Ag-Cu-Sn compound Ag₂CuSn (P3m1) by LAK (remark: doubtful) => mean magnitude of the group velocity on the Fermi surface 9.413 10⁵ m/s
Y₅O₇ (yttrium oxide) (C2/m), uniaxial strain ∥ [010]: +4.5% by PET-OMat-S (machine-learned potential) => volume per atom 14.1 Å³/atom